DFT results

Calculations on a pair made of a vacancy on the Ga sublattice and Al substituting for Ga in GaInO4Zn (P2/m) (Ga and Zn ordered in rows, charge -2, spin 1/2, about Cs symmetry, nucleus: O with 1 Al at 1.81 Å and 2 Zn at 1.90 Å, 2.57 Å from the atom with the most spin) with r2SCAN on HSE06 geometries (remark: in a test radical the isotropic part was over 25% off the all-electron value) yield an isotropic ¹⁷O hyperfine coupling a of -40.1 MHz and an axial ¹⁷O hyperfine coupling b (A∥ = a + 2b) of -33.1 MHz.
With PBE0-D3(BJ), we obtain for the gas-phase reaction La(OH)3 → La(OH)2 + OH (remark: not checked against measurements) a bond dissociation enthalpy at 298 K of 488.2 kJ/mol and a reaction entropy at 298 K and 1 bar of 141 J/(mol K).